Simulation summary

| formula | case | theory | remark | core-level Al 2p3/2 binding-energy shift (relative to the substrate's own line) [eV] |
|---|---|---|---|---|
| amorphous Al2O3 bearing 7.2 fluorine atoms per square nanometer | surface Al atom (bonded to 2 F and O, and to C of the adsorbate; level with the adsorbate-free surface's top heavy atom) beside reacted InMe3 (split into C2H6In (on F) and CH3 (on Al)), adsorbed at a surface density of 0.90 × 10¹⁴ per cm² | PBEsol ΔSCF on r2SCAN+rVV10 geometries | its lab check passed, but had no case like this; one small patch, and a learned potential made the glass; the surface is metastable, as it has a lower form; other products may be lower | 0.05 |